Calculated properties

ZrNbFe4(211) surface (F-43m) / r²SCAN+rVV10 / E_surf 2.86 J m⁻²
Mg17Ni8Al8SiO17 (P4/mmm) / r2SCAN / mean atomic volume 10.2 Å^3/atom
TiVGa(21-30) surface (P63/mmc) / PBEsol / electron work function 4.38 eV
beta-Mg3As2 / diffusion Monte Carlo on cohesion (with LDA's fixed nodes, against r²SCAN+rVV10) / cohesive energy correction ΔE_coh from diffusion quantum Monte Carlo -0.23 eV atom⁻¹